Calculated properties

## amorphous In-Ga-Zn-O (In:Ga:Zn = 2:1:3), O atom (bonded to 2 In and 2 Zn; 2.50 Å from the defect) at an O vacancy holding two H (charge +2; as one H on metal and a hydroxyl; the missing O was bonded to 4 In; nearest metals In at 2.2 Å, In at 2.2 Å, In at 2.5 Å, Zn at 3.0 Å and In at 3.1 Å)
HSE06 on r²SCAN geometries results
remark: such values missed their lab check; a learned potential made the glass; includes a lasting rearrangement of the glass
NQCC C_Q for ¹⁷O: -2.24 MHz

## O vacancy near the interface of HfO2/SiO2 on Si(001) (model 2), 0.6 Å into the amorphous SiO2 from interface 3, the second interface of SiO2 with HfO2, at a site bonded to 1 Hf + 1 Si, Fermi level at the VBM of Si, against O2 molecules
HISS results
remark: one site in one model; not checked against measurements
defect formation energy in charge state +1: 5.94 eV
defect formation energy in charge state 0: 6.12 eV

## amorphous GaZnO_x (Ga/Zn = 1/2), O atom (neighbours Ga at 1.83 Å (which has 4 O), Ga at 1.87 Å (4 O), Zn at 2.03 Å (4 O)), quenched sample no. 6, free of defects, convolved with a 1 eV broadening function, energies calibrated on the observed peak of ZnO
LAK with a full core hole on r²SCAN geometries results
remark: not checked against measurements; a learned potential made the glass
O K-edge absorption cross section at the 1st of 2 peaks: 1.36 Mb
O K-edge absorption cross section at the 2nd of 2 peaks: 0.41 Mb

## MoOCl4(ads) → MoOCl3(ads) + Cl(ads) on Mo(321) at an Al precoverage of 5.4 nm⁻², surface cell area 1.11 nm²
RPBE//rev-vdW-DF2 results
remark: the top lies below the separated reactants or products
transition-state energy referenced to the vapour-phase reactant: -2.90 eV
difference in gas-referenced transition-state energy between the covered and clean surfaces (covered − clean): 1.70 eV

## isolated Ni adatom on O-terminated TiN(111) (a full O monolayer in place of the next N layer)
transition-state theory on RPBE with r²SCAN+rVV10's prefactor results
remark: the same calculation in r2SCAN+rVV10 missed its lab check on barriers; an idealized termination
single-path hopping rate in the most favourable direction at 25 °C: 9.4e+07 s⁻¹
single-path hopping rate in the most favourable direction at 100 °C: 8.5e+08 s⁻¹
single-path hopping rate in the most favourable direction at 250 °C: 1e+10 s⁻¹
single-path hopping rate in the most favourable direction at 400 °C: 4.2e+10 s⁻¹

## amorphous InGaO_x (In/Ga = 3/1), In atom (with a share of the trapped electrons; neighbours O at 2.10, 2.15 and 2.21 Å; nearest metal In at 3.07 Å; 2.59 Å from the defect) at interstitial H (charge -1; as a hydroxyl; nearest metals In at 2.6 Å, In at 2.6 Å, In at 2.9 Å, In at 3.2 Å and In at 3.5 Å)
LAK ΔSCF on r²SCAN geometries results
remark: not checked against measurements; a learned potential made the glass; metals trap two of the electrons, and in HSE06 such forms are almost never as stable as charge +1; without the cell's charged background, about 0.2 eV higher per unit of positive charge
In 3d core-level binding energy shift relative to the In average in the defect-free film: 0.11 eV

## tetragonal SrTiO3 (I4/mcm), Co on Ti's site, charge 0, spin 1/2, about C1 symmetry, nucleus: Co with 6 O at 1.82 to 1.95 Å, part of the defect and with the most spin
HSE06 results
remark: transition-metal guests' couplings missed their lab check; some of the distortion may be the host's own; the orbital term is left out, and may be large
⁵⁹Co principal hyperfine coupling constant (smallest in magnitude): 47.9 MHz
cobalt-59 hyperfine coupling tensor eigenvalue with the second-largest absolute value: 88.4 MHz
largest-magnitude ⁵⁹Co principal HFCC A_ii: -475 MHz
core spin-polarization correction to the ⁵⁹Co isotropic hyperfine parameter a_iso: -265 MHz

## hafnon (hafnium orthosilicate), Al–vacancy defect pair (Al_Si–v_O), most stable configuration of each charge state
DD-r²SCAN results
remark: the pair may not be bound; not checked against measurements
(0/-) level relative to the valence band maximum: 5.02 eV
shift per unit pressure of the (0/-1) defect level measured from the valence band edge, E_T − E_V: -4 meV/GPa
∂(E_CBM − ε(0/-1))/∂P: 28 meV/GPa

## [Ge(OH)6]²⁻(aq) + C2H5NO2(aq) ⇌ [Ge(C2H3NO2)(OH)4]²⁻(aq) + 2 H2O, ligand, in any protonation state: acetohydroxamate
ωB97M-V/SMD//B3LYP-D4 with no outer waters results
remark: not checked against measurements, and ωB97M-V/SMD's mean absolute error on binding constants is 9.3 log units
log10 equilibrium constant (25 °C): 9.5
Δ_rG⦵(25 °C): -54.0 kJ mol⁻¹

## HfZrO4 (HZO) (Pc), Al–La defect pair (Al_Zr–La_Zr), polar orthorhombic phase, Hf and Zr in alternate (001) planes, charge -2, atom: O with 2 Hf at 2.02 to 2.18 Å and 1 Zr at 2.05 Å, 2.9 Å from the defect
PBEsol ΔSCF on r²SCAN geometries results
remark: such values missed their lab check
oxygen 1s core-electron binding energy minus its value at the same site in the defect-free lattice: -1.02 eV
O 1s core-level shift with respect to the site-averaged pristine bulk value: -0.80 eV

## reaction Ru(CO)4(g) + Al(CH3)3(g) → RuAl(s) + 3/2 C2H6(g) + 4 CO(g)
ωB97M-V with measured sublimation enthalpies and rev-vdW-DF2's formation energy of the solid results
remark: this method missed its lab check
reaction enthalpy ΔH at T = 298 K: -1.77 eV

## bare α-Al2O3(0001), reaction Zr(NEtMe)4 → Zr(NEtMe)3* + NEtMe* (dissociative adsorption), 1.37 nm² supercell
r²SCAN+rVV10 results
remark: charges from the smooth valence density
q_Bader of the atoms that came from the gas, at the transition state: -0.11 e
combined Bader charge of the gas-phase-derived atoms in the adsorbed product state: -0.16 e